Calculated properties

## dissolved hydrogen in tungsten containing 10 parts per million ruthenium at 250 °C
LDA results
binding energy at the trapping site: 0.354 eV
log₁₀[Φ/(mol m⁻¹ s⁻¹ Pa^(−1/2))]: -15.44